DFT results

C54 TiGe2; optB88-vdW; density of states within about 0.2 eV of the Fermi level: 0.370 states/eV per atom